DFT results

YMnSi (P4/nmm) by r²SCAN+rVV10 -> bulk modulus 88 GPa
ordered PtSe$_{0.25}$S$_{0.75}$ (P$\bar{4}$m2) by r²SCAN+rVV10 -> bulk modulus 142 GPa
Nd3BiO6 (R-3) by r2SCAN -> bulk modulus 130 GPa
Ni$_{12}$Pt$_{2}$Si$_{7}$ (P$\bar{6}$) by PBEsol -> bulk modulus 221 GPa
21R hexagonal perovskite Ba$_{7}$Ca$_{2}$Mn$_{5}$O$_{20}$ by r²SCAN+U -> bulk modulus 95 GPa
Cs2GeTe4 (Pnma) by r2SCAN -> bulk modulus 13 GPa
PbHf(BO$_{3}$)$_{2}$ (R$\bar{3}$) by r2SCAN -> bulk modulus 116 GPa
indium(I) iodide (Cmcm) by r²SCAN+rVV10 -> bulk modulus 19 GPa
Ti$_{2}$PdCu$_{2}$ (P4/nmm) by r2SCAN -> bulk modulus 158 GPa
LaRhCu (Imma) by r2SCAN -> bulk modulus 110 GPa
Pb3TiO5 (P21/m) by r2SCAN -> bulk modulus 47 GPa
BaNi$_{3}$Si$_{2}$ (P6$_{3}$/mmc) by r2SCAN -> bulk modulus 99 GPa